Crystal	Symmetry	Functional	Result
bilayer ruthenate Ru2Ca3O7	-	r2SCAN+U	bulk modulus 154 GPa
MoCr7	R-3m	r2SCAN	mean energy of a set of vacancies 2.72 eV